{"compound": "α-cristobalite SiO₂(101) with a single-silanol density of 4.9 nm⁻²", "system": "band of the B-O stretch of O bonded to B and Si (mixed with the symmetric B-O stretch of OH bonded to B; one mode per cell) at the reacting site before the step B-O-H* + Hf(NMe2)4 → B-O-Hf(NMe2)3* + HNMe2 (earlier: BCl3 binds at O-H and loses Cl as HCl, then H2O replaces the grafted group's Cl with OH, releasing HCl (twice)), 1.6 nm² cell", "method": "GGA-PBEsol", "remark": "not checked against measurements; rough, from few k-points", "infrared intensity (per cell, summed over both in-plane directions) [km/mol]": 350}